Computed values

Crystal & Symmetry & System & Method & Remark & Result \\
\hline
Sn$_2$Se$_3$ & R-3m & two-dimensional structure, 2 ML & DFT-r2SCAN & - & density of states within about 0.2 eV of the Fermi level 0.341 states/eV per atom \\
V$_2$Te$_3$ & C2/m & - & r2SCAN+D3(BJ) & - & density of states within about 0.2 eV of the Fermi level 0.548 states/eV per atom \\
PtBa$_4$P & C2/c & (001) slab, 9.5 Å thin film & DFT-PBEsol & - & density of states within about 0.2 eV of the Fermi level 0.947 states/eV per atom \\
BaMg2Au & - & (001) film, about 13 Å thick (on the ordered crystal's own axes), with In for the outermost Mg & DFT-r2SCAN & - & density of states within about 0.2 eV of the Fermi level 0.690 states/eV per atom \\
Au2AgZn & - & (110) film, about 10 Å thick, with Cd for the outermost Ag & DFT-PBEsol & doubtful & density of states within about 0.2 eV of the Fermi level 0.329 states/eV per atom \\
Rh2Pt & I4/mmm & - & mBEEF & - & density of states within about 0.2 eV of the Fermi level 1.409 states/eV per atom; mean Fermi velocity 4.578 10⁵ m/s \\
HfSi2 & - & (0001) film, about 11 Å thick, with V for the outermost Hf & HSEsol & - & density of states within about 0.2 eV of the Fermi level 0.264 states/eV per atom; spin polarisation near the Fermi level -21.48 %; largest spin moment on one atom 1.788 μB \\
AlB2-type Zn$_2$Sc & - & - & TM & - & density of states within about 0.2 eV of the Fermi level 0.666 states/eV per atom; mean Fermi velocity 4.945 10⁵ m/s \\
SrNi4P2 & Cmmm & (110) surface, 14.9 Å film & SG4 & - & density of states within about 0.2 eV of the Fermi level 0.839 states/eV per atom \\
Ta$_4$HfC$_5$ & I4/m & (001) slab, 8.9 Å thin film & TASK & doubtful & density of states within about 0.2 eV of the Fermi level 0.272 states/eV per atom \\
Cu$_2$ScY & P4/mmm & - & DFT-PBEsol & - & density of states within about 0.2 eV of the Fermi level 0.637 states/eV per atom; mean Fermi velocity 4.449 10⁵ m/s \\
perovskite TiGdO$_3$ & - & (001) slab, 8.0 Å thin film & DFT-r2SCAN & doubtful: the cells may be in different spin or electronic states, so their differences needn't come from the stated change & density of states within about 0.2 eV of the Fermi level 0.214 states/eV per atom; spin polarisation near the Fermi level -52.09 % \\
Cu$_2$Pd$_5$Hf & I4/mmm & (100) slab, 10.0 Å thin film & DFT-r2SCAN & - & density of states within about 0.2 eV of the Fermi level 0.242 states/eV per atom \\
MoTaS$_3$Se & Cm & two-dimensional structure, 1 layer thick & HSE06+D3(BJ) & - & density of states within about 0.2 eV of the Fermi level 0.315 states/eV per atom \\
Pd4Au5 & - & (100) film, about 8 Å thick ({110} on the underlying cubic axes), with Ag for the outermost Au & WC & - & density of states within about 0.2 eV of the Fermi level 0.878 states/eV per atom \\
NiCo$_3$ & Pm-3m & (111) slab, 6.0 Å thin film & DFT-r2SCAN & doubtful & density of states within about 0.2 eV of the Fermi level 0.897 states/eV per atom; spin polarisation near the Fermi level -84.15 % \\
Ag5Cu & P4/mmm & - & DFT-r2SCAN & - & density of states within about 0.2 eV of the Fermi level 0.260 states/eV per atom \\
AlGa$_2$Ta & I4/mmm & - & DFT-PBEsol & - & density of states within about 0.2 eV of the Fermi level 0.189 states/eV per atom; mean Fermi velocity 3.409 10⁵ m/s; shear modulus (Hill average) 96.66 GPa; Young's modulus (Hill average) 235.3 GPa; elastic constant C11 256.8 GPa; elastic constant C12 93.78 GPa \\
Ga$_5$CuCo$_4$ & P4/mmm & - & DFT-PBEsol & - & density of states within about 0.2 eV of the Fermi level 0.511 states/eV per atom; spin polarisation near the Fermi level 5.10 %; shear modulus (Hill average) 67.73 GPa; Young's modulus (Hill average) 180.1 GPa; elastic constant C11 225.0 GPa; elastic constant C12 149.6 GPa \\
Al$_4$NiLa$_2$Ge$_2$ & I4/mmm & - & vdW-DF3-opt1 & - & density of states within about 0.2 eV of the Fermi level 0.554 states/eV per atom \\
Ag$_8$P & I4/mmm & - & OFR2 & - & density of states within about 0.2 eV of the Fermi level 0.278 states/eV per atom \\
Mo3Ru5 & P-6m2 & (11-20) surface, 5.5 Å film & HISS & - & density of states within about 0.2 eV of the Fermi level 0.622 states/eV per atom \\
GaAg$_2$S$_3$ & Cc & (010) slab, 6.0 Å thin film & DFT-HSE06 & - & density of states within about 0.2 eV of the Fermi level 0.577 states/eV per atom \\
Ir$_2$Mo & Cmcm & (010) slab, 14.3 Å thin film & MS-B86bl & - & density of states within about 0.2 eV of the Fermi level 0.974 states/eV per atom \\
tetragonal MoB & - & (100) slab, 6.2 Å thin film & DFT-PBEsol & - & density of states within about 0.2 eV of the Fermi level 0.707 states/eV per atom \\
Au6GeBi2 & P-3m1 & - & vdW-DF-cx & - & density of states within about 0.2 eV of the Fermi level 0.337 states/eV per atom \\
Sc$_5$Si$_3$ & I4/mcm & (101) slab, 9.5 Å thin film & DFT-r2SCAN & - & density of states within about 0.2 eV of the Fermi level 0.924 states/eV per atom \\
Pt$_2$Fe$_2$V & - & (001) surface slab, thickness ≈ 8 Å, indexed as {110} in the underlying tetragonal cell, Pd substituted for the outermost Pt & vdW-DF-C09 & doubtful & density of states within about 0.2 eV of the Fermi level 0.989 states/eV per atom; spin polarisation near the Fermi level -38.32 %; largest spin moment on one atom 2.721 μB \\
Ir$_3$VTi$_4$ & I4/mmm & - & r2SCAN+SOC & - & density of states within about 0.2 eV of the Fermi level 0.436 states/eV per atom \\
NbW & - & (010) film, about 11 Å thick ({100} on the underlying cubic axes) & DFT-PBEsol & - & density of states within about 0.2 eV of the Fermi level 0.986 states/eV per atom \\
MnSr$_3$N$_3$ & P6$_3$/m & (0001) slab, 7.8 Å thin film & vdW-DF & - & density of states within about 0.2 eV of the Fermi level 0.563 states/eV per atom; spin polarisation near the Fermi level 59.36 %; largest spin moment on one atom 1.293 μB \\
CoAgAl2 & Fm-3m & (110) surface, 4.2 Å film & WC & - & density of states within about 0.2 eV of the Fermi level 0.806 states/eV per atom \\